r2SCAN + T-matrix and Boltzmann transport predicts that Be on the Zn site in wurtzite OZn (uncharged defects at 1E20/cm3, mean over crystal directions) (remark: this method missed its lab check) has a lattice contribution to the thermal conductivity at 200 K of 59.8 W/(m K), a lattice contribution to the thermal conductivity at 400 K of 28.2 W/(m K) and a lattice contribution to the thermal conductivity at 600 K of 17.8 W/(m K).